First-principles data

crystal & space group & method & result \\
\hline
InSnNi$_2$ & P4/mmm & SevenNet-l3i5 (machine-learned potential) & VRH shear modulus G 7.28 GPa; modulus of elasticity (Hill average) 21.33 GPa; C11 115.9 GPa; C12 88.09 GPa; C13 101.6 GPa; C33 115.6 GPa \\
RuNiZnGa & F-43m & PET-OMat-S (machine-learned potential) & VRH shear modulus G 68.90 GPa; modulus of elasticity (Hill average) 182.6 GPa; C11 231.9 GPa; C12 144.9 GPa; C44 93.80 GPa; Poisson's ratio (Voigt–Reuss–Hill average) 0.325 \\